Calculated properties

r2SCAN, harmonic run on Be4PtRh (F222, #22) finished: r2SCAN wavenumber of the lowest Γ-point optical phonon (negative when imaginary) = 147 cm⁻¹, highest Γ-point phonon frequency without LO-TO splitting (r2SCAN) = 554 cm⁻¹, r2SCAN frequency of the softest cell-doubling mode (imaginary shown as negative) = 94 cm⁻¹, r²SCAN minimum phonon frequency (negative if imaginary, otherwise set to 0) = 0 cm⁻¹, phonon cutoff frequency from r2SCAN = 576 cm⁻¹, r2SCAN phonon frequency averaged over all modes = 338 cm⁻¹
r2SCAN, harmonic run on La3Ti4O12 (Im-3) finished: r2SCAN wavenumber of the lowest Γ-point optical phonon (negative when imaginary) = 67 cm⁻¹, highest Γ-point phonon frequency without LO-TO splitting (r2SCAN) = 726 cm⁻¹, r2SCAN frequency of the softest cell-doubling mode (imaginary shown as negative) = 20 cm⁻¹, r²SCAN minimum phonon frequency (negative if imaginary, otherwise set to 0) = 0 cm⁻¹, phonon cutoff frequency from r2SCAN = 782 cm⁻¹, r2SCAN phonon frequency averaged over all modes = 329 cm⁻¹
r2SCAN, harmonic run on TaKO3 (R-3, #148) finished: r2SCAN wavenumber of the lowest Γ-point optical phonon (negative when imaginary) = 97 cm⁻¹, highest Γ-point phonon frequency without LO-TO splitting (r2SCAN) = 791 cm⁻¹, r2SCAN frequency of the softest cell-doubling mode (imaginary shown as negative) = 38 cm⁻¹, r²SCAN minimum phonon frequency (negative if imaginary, otherwise set to 0) = 0 cm⁻¹, phonon cutoff frequency from r2SCAN = 799 cm⁻¹, r2SCAN phonon frequency averaged over all modes = 338 cm⁻¹ [observed: TaKO3 (phase not stated): highest zone-centre phonon = 830 cm⁻¹ (80 K, LO4 mode, differential Raman)]